Within r2SCAN, FeGa2Si (P63/mmc) (-2.4% biaxial strain in the (0001) plane) is found to have a wavenumber of the lowest-lying optical phonon at the Brillouin zone centre (negative if imaginary) of 109.5 cm⁻¹.
trigonal barium disilicide (P-3m1, No. 164) (ε_biax = +0.75% in the (10-10) plane) was studied in PBEsol, where its wavenumber of the lowest-lying optical phonon at the Brillouin zone centre (negative if imaginary) equals 140.7 cm⁻¹.
H4SnAs2F2 (C2/m, No. 12) was studied in rVV10, where its wavenumber of the lowest-lying optical phonon at the Brillouin zone centre (negative if imaginary) equals -113.3 cm⁻¹.
Within PBEsol, ScRuNiGa (F-43m, No. 216) (same cell size and shape as ScRuNiAl) is found to have a wavenumber of the lowest-lying optical phonon at the Brillouin zone centre (negative if imaginary) of 184.7 cm⁻¹.
Within PET-MAD-S 1.6 (machine-learned potential), LaAgSi (I41md) (-1.2% biaxial strain in the (001) plane) is found to have a wavenumber of the lowest-lying optical phonon at the Brillouin zone centre (negative if imaginary) of 74.41 cm⁻¹.
D022 tantalum trialuminide (+2.25% shear deformation between [100] and [001]) was studied in LDA, where its wavenumber of the lowest-lying optical phonon at the Brillouin zone centre (negative if imaginary) equals 162.3 cm⁻¹.
Ag2TeI4 (I4/m) (-1.6% biaxial strain in the (100) plane) was studied in PBEsol, where its wavenumber of the lowest-lying optical phonon at the Brillouin zone centre (negative if imaginary) equals 35.30 cm⁻¹.
CaScCu2Ge2 (P-3m1, No. 164) was studied in LDA, where its wavenumber of the lowest-lying optical phonon at the Brillouin zone centre (negative if imaginary) equals 51.94 cm⁻¹.
Hf2WPd (P4/mmm, No. 123) ([110] axis strained uniaxially by +3%) was studied in HSE06, where its wavenumber of the lowest-lying optical phonon at the Brillouin zone centre (negative if imaginary) equals 80.35 cm⁻¹.
Within HSE06, SrNi2Si2 (I4/mmm, No. 139) is found to have a wavenumber of the lowest-lying optical phonon at the Brillouin zone centre (negative if imaginary) of 93.65 cm⁻¹.
RhCu2 (P-3m1, No. 164) was studied in PBEsol, where its wavenumber of the lowest-lying optical phonon at the Brillouin zone centre (negative if imaginary) equals 102.0 cm⁻¹, its phonon-limited basal-plane resistivity at 300 K equals 9.731 μΩ cm, its phonon-limited electrical resistivity ρ_c at 300 K equals 7.540 μΩ cm, its electron-phonon coupling strength λ equals 0.264 and its electron mean free path at 300 K equals 9.586 nm.
Within PET-MAD-S 1.6 (machine-learned potential), GaIn4As3P2 (R3m) is found to have a wavenumber of the lowest-lying optical phonon at the Brillouin zone centre (negative if imaginary) of 34.73 cm⁻¹.
Within r2SCAN, Cd2SiS4 (I-42m, No. 121) ([100] axis strained uniaxially by +1%) is found to have a wavenumber of the lowest-lying optical phonon at the Brillouin zone centre (negative if imaginary) of 62.70 cm⁻¹, an orientationally averaged electronic relative permittivity ε_r,∞ of 4.849 and an orientationally averaged refractive index in the long-wavelength limit of 2.202.
Within r2SCAN, KTlPb2Cl6 (R3, No. 146) is found to have a wavenumber of the lowest-lying optical phonon at the Brillouin zone centre (negative if imaginary) of 38.75 cm⁻¹.
Within HSE06, Ba3NbSn2O9 (P-3m1) is found to have a wavenumber of the lowest-lying optical phonon at the Brillouin zone centre (negative if imaginary) of -76.87 cm⁻¹.
TaWSe3S (Pm) was studied in r2SCAN+D3(BJ), where its wavenumber of the lowest-lying optical phonon at the Brillouin zone centre (negative if imaginary) equals 57.71 cm⁻¹.